## the reaction HCHO* → CH2* + O* on Ru(0001) precovered with 2.5 acac per nm², 1.59 nm² cell, acac: acetylacetonate
RPBE//rev-vdW-DF2 results
remark: the barrier may be too high, as the path starts above the reactants' lowest state
activation barrier from the adsorbed reactant: 0.94 eV
reverse activation barrier from the separately adsorbed products: 1.95 eV

## Pd at the Σ11 (332)[1-10] symmetric tilt grain boundary in fcc Cu, most stable site, one solute atom per 1.20 nm²
r2SCAN meta-GGA results
shortest Pd-Cu distance from the solute: 2.55 Å
Bader charge of the Pd solute: -0.37 e
Voronoi volume of the Pd solute: 13.5 Å³

## bare Co(0001), surface Co atom (bonded to 9 Co, and to Br and Hf of the adsorbate; 0.1 Å above the adsorbate-free surface's top heavy atom; one of 2 alike) beside intact adsorbed HfBr4, coverage 1.19 per nm²
r2SCAN ΔSCF on r2SCAN+rVV10 geometries results
remark: its lab check passed, but had no case like this; its calibration, in a metal, may not carry over; about the mean of a spin-split line
core-level Co 2p3/2 binding energy (from the Fermi level, calibrated to one measured line): 778.30 eV

## α-alumina (space group R-3c, no. 167), chlorine-lanthanum pair (ClO–LaAl), ground-state structure at each charge state q
HSE06 hybrid DFT results
remark: not checked against measurements
relaxation volume (charge +1, Fermi level at the valence band top): 28.6 Å³
relaxation volume (charge +1, Fermi level at the conduction band bottom): 36.8 Å³
slope of the formation energy with tensile biaxial strain in the (001) plane (charge +1, Fermi level at the valence band top): -782 meV/%
slope of the formation energy with tensile strain under uniaxial stress along [100] (charge +1, Fermi level at the valence band top, minimum over orientations): -289 meV/%
slope of the formation energy with tensile strain under uniaxial stress along [100] (charge +1, Fermi level at the valence band top, maximum over orientations): -258 meV/%

## outward migration of oxygen at the Al/Ru-terminated (110) surface of RuAl, 10.5 oxygen adatoms per square nanometer (8 per cell), all left on the surface but the most weakly bound, which reaches its best buried site no deeper than 2.15 Å from its best site 2.15 to 4.3 Å down
BEEF-vdW on rescaled rev-vdW-DF2 geometries results
remark: not checked against measurements
overall barrier (without zero-point energy): 0.91 eV

## one Fe adatom at the A step of Re(0001), the step with a square microfacet
transition-state theory on r2SCAN+rVV10 results
remark: this method missed its lab check on barriers; the prefactor is assumed, and may be tenfold off
rate per path of descending the step by exchange (25 °C): 21 s⁻¹
rate per path of descending the step by exchange (100 °C): 3600 s⁻¹
rate per path of descending the step by exchange (250 °C): 1.3e+06 s⁻¹
rate per path of descending the step by exchange (400 °C): 3.3e+07 s⁻¹

## HfZrO4 (space group Pc), N on O's site next to N on O's site, polar orthorhombic phase, Hf and Zr in alternate (001) planes, charge +3, spin 1/2, on the O site with 2 Hf and 1 Zr at a mean 2.11 Å and the O site with 2 Hf and 2 Zr at a mean 2.19 Å, about C1 symmetry, nucleus: O with 2 Zr at 2.14 to 2.31 Å and 2 Hf at 2.19 Å, 4.39 Å from the atom with the most spin
PBEsol on HSE06 geometries results
isotropic ¹⁷O hyperfine coupling a: -3.07 MHz
axial ¹⁷O hyperfine coupling b (A∥ = a + 2b): -1.43 MHz
quadrupole coupling eQVzz/h of ¹⁷O: -0.69 MHz
net spin on the atom (in its Voronoi cell): 0.009 electrons

## bare (110) surface of RuO2, ordered monolayer of the phosphonic acid C8H19O3P (R-PO(OH)2 → RPO3H* + H*, R = octyl, H* on a surface anion), areal density 2.55 nm⁻², 1-molecule supercell
rev-vdW-DF2 results
remark: this kind of calculation missed its lab check; r2SCAN+rVV10's magnetism here may be an artefact; such tilts were far too large; without spin, though the layer may be magnetic
tilt of the tails from the surface normal: 65 degrees